Computed values

Q: What does r²SCAN+rVV10 give for trigonal La₅Th₈PuAm intermetallic [P3m1]?
A: The formation energy per atom is 0.0 eV atom⁻¹.

Task: estimate the r²SCAN+rVV10 result for orthorhombic strontium tin carbide Sr₂SnC₃ [Pmm2].
Answer: formation energy per atom -0.1 eV atom⁻¹

Task: estimate the DFT (r2SCAN) result for monoclinic copper gold oxide Cu₂Au₄O₃ [C2].
Answer: formation energy per atom -0.4 eV atom⁻¹

Q: What does DFT (r2SCAN) give for orthorhombic Nb₄RuBa₃LiO₁₅ [Pmc2₁]?
A: The formation energy per atom is -2.8 eV atom⁻¹.

Task: estimate the r²SCAN+rVV10 result for triclinic lanthanum copper oxide La₃CuO₅ [P-1].
Answer: formation energy per atom -3.2 eV atom⁻¹

Task: estimate the r²SCAN+rVV10 result for monoclinic nickel scandium aluminum sulfide NiScAlS₄ [P2/c].
Answer: formation energy per atom -1.4 eV atom⁻¹

Task: estimate the DFT (r2SCAN) result for monoclinic Al₆Mn₄Ni₅Ge₃O₂₄ [C2/m].
Answer: formation energy per atom -2.2 eV atom⁻¹

Task: estimate the r²SCANh result for trigonal cadmium manganese sulfide CdMn₃S₄ [P3m1].
Answer: formation energy per atom -1.1 eV atom⁻¹

Q: What does DFT (r2SCAN) give for tetragonal titanium silver germanide Ti₃Ag₂Ge₃ [P4/mmm]?
A: The formation energy per atom is -0.2 eV atom⁻¹.

Task: estimate the DFT (r2SCAN) result for Ca3LaGaSb4 [P21/c].
Answer: formation energy per atom -1.1 eV atom⁻¹

Q: What does r²SCAN+rVV10 give for orthorhombic magnesium ruthenium telluride MgRu₂Te₅ [Pmn2₁]?
A: The formation energy per atom is -0.5 eV atom⁻¹.

Q: What does r²SCAN+rVV10 give for triclinic Zn₃O₅C [P1]?
A: The formation energy per atom is -1.6 eV atom⁻¹.